DFT results

K2LiSb in F-43m, cubic
functional: MACE-MPA-0 (machine-learned potential)
lowest optical phonon at the zone centre (negative if imaginary): 99.18 cm⁻¹